Computed values

InGaZnO4 (amorphous, quench rate = 270 K/ps), Zn atom (bonded to 3 O; to 4 O without the defect; 1.75 Å from the defect) at an O vacancy (charge 0; the missing O was bonded to 1 In, 1 Ga and 2 Zn; nearest metals In at 1.6 Å, Zn at 1.8 Å, Ga at 2.3 Å, Zn at 2.8 Å and Ga at 3.4 Å) by HSE06 on r2SCAN geometries (remark: such values missed their lab check; a learned potential made the glass) → ⁶⁷Zn NQCC (C_Q) -24.1 MHz